Computed values

[DFT-HSE06] ScGa5Al2N8 (Cm), Sn substituting for Ga (site 5 of 5), 1 in 10: computed largest energy gap near the Fermi level = 2.960 eV, computed highest occupied to lowest unoccupied eigenvalue gap = 0.000 eV
[DFT (LDA)] TaPd (P4/mmm), (110) surface, 11.8 Å film (remark: doubtful: it includes the strain energy of another functional's geometry): surface energy σ = 2.74 J m-2
[optPBE-vdW] Hf2NbVN4 (Cm), (010) surface, 7.8 Å film (remark: doubtful: it includes the strain energy of another functional's geometry): surface energy σ = 2.67 J m-2
[DFT-PBEsol] Al18PdAg11Ca12 (Cm): near-Fermi-level density of states (DOS, window half-width ≈ 0.4 eV) = 0.485 states/eV per atom
[DFT-PBEsol] ZnSc2Y (P4/mmm), B_i (q = 0) defect, 32-atom supercell: near-Fermi-level density of states (DOS, window half-width ≈ 0.4 eV) = 1.221 states/eV per atom
[HSEsol] ScY2N3 (P-3m1), (11-20) slab, 10.0 Å thick film: E_vac − E_VBM = 3.53 eV
[DFT (LDA)] SnSi3Ge4C8 (Fmm2): average electron effective mass = 0.39 m₀
[DFT-r2SCAN] InAu2La3Mg3 (P-62m), (10-10) slab, 19.6 Å thick film: electron work function = 2.80 eV
[DFT-HSE06] In2PAs (Cm), (010) surface, 10.6 Å film: surface energy σ = 0.60 J m-2
[N12] Sc4GeSe3 (I4/mmm), V_Ge (q = 0) defect, 32-atom supercell: near-Fermi-level density of states (DOS, window half-width ≈ 0.4 eV) = 0.545 states/eV per atom
[v2-sregTM] PtFeSc2 (Fm-3m), V_Fe (q = 0) defect, 32-atom supercell (remark: doubtful): net spin magnetic moment per cell = 3.227 μ_B
[DFT-r2SCAN] CdPb3SeTe3 (Amm2), (010) slab, 17.6 Å thick film: surface energy σ = 0.36 J m-2
[DFT-r2SCAN] PbClBr (Pnma): computed VBM–CBM gap = 3.91 eV
[HISS] Ti6C2N (P42/mnm), (100) surface, 5.0 Å film (remark: doubtful: it includes the strain energy of another functional's geometry): surface energy σ = 2.95 J m-2
[DFT-r2SCAN] SnPt2MgSr (I-4m2), (100) slab, 6.5 Å thick film: electron work function = 3.58 eV
[DFT-PBEsol] Ca5InSi2 (Fmmm), neutral Si vacancy, 32-atom cell, from the pure elements: defect formation enthalpy ΔHf = 1.53 eV
[EV93] Hg2Cd3STe4 (R3m): harmonic mean of the directional hole effective masses = 0.111 m₀
[DFT-HSE06] GaRh2YSi (P4/nmm), V_Si (q = 0) defect, 30-atom supercell: near-Fermi-level density of states (DOS, window half-width ≈ 0.4 eV) = 0.414 states/eV per atom
[N12] Ir8Ni (I4/mmm): cell volume per atom = 13.8 Å^3/atom
[DFT-PBEsol] La5Pt2Sn (Fmmm), neutral La-on-Pt antisite (site 1 of 2), 32-atom cell: near-Fermi-level density of states (DOS, window half-width ≈ 0.4 eV) = 1.062 states/eV per atom
[DFT-PBEsol] cubic aluminium fluoride, Ge_Al defect, 1/16 substitution: net spin magnetic moment per cell = 1 μ_B, largest atomic spin magnetic moment = 0.324 μ_B
[rev-vdW-DF2] HfTaC2 (R-3m), neutral C vacancy, 28-atom cell: near-Fermi-level density of states (DOS, window half-width ≈ 0.4 eV) = 0.256 states/eV per atom
[DFT-r2SCAN] V3C2Si (P6_3/mmc), As_Si defect, 1/8 substitution: near-Fermi-level density of states (DOS, window half-width ≈ 0.4 eV) = 0.676 states/eV per atom
[DFT-HSE06] Sr2Bi2O2S3 (C2/m), (010) surface, 5.9 Å film: mean nearest-neighbour distance = 2.367 Å, separation of the film's two opposite outermost atomic planes = 4.688 Å, minimum interatomic distance = 2.026 Å
[DFT-PBEsol] ordered Ba0.5Ca0.5Au (P4/mmm), (110) slab, 10.6 Å thick film: surface energy σ = 0.58 J m-2
[DFT-r2SCAN] Zn4Mg4S7Se (P3m1), Bi_Zn defect (site 4 of 4), 1/12 substitution: length of lattice vector a = 3.958 Å, c lattice constant = 25.98 Å, average of the 4 shortest interatomic distances from the doping site = 2.837 Å, ΔV/V (per-atom volumes) = 2.435 %
[r²SCAN+SOC] MoV2Si (Ama2), Vac_Si (q = 0) defect, vs. pure elements, 32 atoms/cell: defect formation enthalpy ΔHf = 5.45 eV
[DFT-HSE06] InTl2RbBr4 (P2/m), Pb_Tl defect (site 1 of 2), 1/8 substitution: computed largest energy gap near the Fermi level = 2.405 eV, computed highest occupied to lowest unoccupied eigenvalue gap = 0.000 eV
[DFT-HSE06] In2GaN3 (Cc), neutral Li interstitial, 36-atom cell: computed largest energy gap near the Fermi level = 1.144 eV, computed highest occupied to lowest unoccupied eigenvalue gap = 0.000 eV
[r²SCAN+SOC] BiSb3Se6 (P2_1/m), (100) slab, 11.4 Å thick film (remark: doubtful: it includes the strain energy of another functional's geometry): surface energy σ = 0.19 J m-2
[DFT-PBEsol] SrTl3 (Pm-3m), (111) surface, 14.1 Å film: near-Fermi-level density of states (DOS, window half-width ≈ 0.2 eV) = 0.606 states/eV per atom
[DFT-HSE06] InGa6As7 (I-4m2), Ge substituting for As (site 4 of 4), 1 in 35 (remark: doubtful: it includes the strain energy of another functional's geometry): ΔE_sub = 1.68 eV